DFT results

Formula; System; Method; Remark; Classical electron-capture energy barrier from the crossing of the configuration-coordinate curves, initial charge -1 [eV]; Marcus-theory energy barrier to electron capture, initial charge -1 [eV]
monoclinic hafnium oxide; hydrogen interstitial defect adjacent to hafnium-site lanthanum, total magnetic moment 1 μB for q = -1 and 0 μB for q = -2, metastable configuration at q = -1; HSE06 hybrid DFT; "one charge is never the lowest (negative U); such barriers missed their lab check, and real ones can be far lower"; 0.23; 0.27